Within r2SCAN+rVV10 with HSE06 band edges, P63/mmc GaSe(0001) on P63mc BeO(11-20) is found to have a VBO (GaSe relative to BeO) of 3.07 eV and a CBO (GaSe relative to BeO) of -4.73 eV.
AlF3(01-12) grown on InGaZnO4(11-20) was studied in r2SCAN+rVV10 with HSE06 band edges, where its VBO (AlF3 relative to InGaZnO4) equals -4.06 eV and its CBO (AlF3 relative to InGaZnO4) equals 3.70 eV.